We ran optB88-vdW//rev-vdW-DF2 on SiCl3CH3 on Si-terminated CoSi2(111) (remark: the same calculation in rev-vdW-DF2 missed its lab check) and found that its adsorption energy E_ads (negative = bound) is -0.52 eV and its E_f (vs. CH4(g), SiH4(g), HCl(g), H2(g)) is -2.98 eV.